Simulation summary

| compound | system | theory | remark | reactive adsorption energy from the gas (negative if exothermic) [eV] |
|---|---|---|---|---|
| MgCp2 adsorbed on bare rutile TiO2(110) | coverage 0.87 per nm², reacted: split into MgC5H5 (on O) and C5H5 (on Ti), 5 Mg-C bonds opened | RPBE-D3//r2SCAN+rVV10 | not checked against measurements; depends on the slab's thickness; other products may be lower | -1.71 |
| Hf(NMe2)4 adsorbed on amorphous Ta2O5 with 4.7 OH per nm² | coverage 0.79 per nm², reacted: HfC8H26N4 (with H2 from the surface, on O) | HSE06-D3//r2SCAN+rVV10 | not checked against measurements; one small patch, and a learned potential made the glass; the surface is metastable, as it has a lower form; other products may be lower | -4.33 |
| WF6 on OH/H-terminated GaN(10-10), one OH per top Ga and one H per top N | coverage 1.01 per nm², reacted: WOF6 (with O from the surface, on Ga) | ωB97M-V//r2SCAN+rVV10 | not checked against measurements; other products may be lower | -1.54 |
| O3 adsorbed on β-Si3N4(10-10) with 4.5 NH2 and 4.5 NH per nm² | coverage 0.76 per nm², reacted: split into NOH2 (with NH2 from the surface, unbound) and O2 (on Si), 1 O-O bond opened | rev-vdW-DF2//r2SCAN+rVV10 | not checked against measurements; other products may be lower | -1.44 |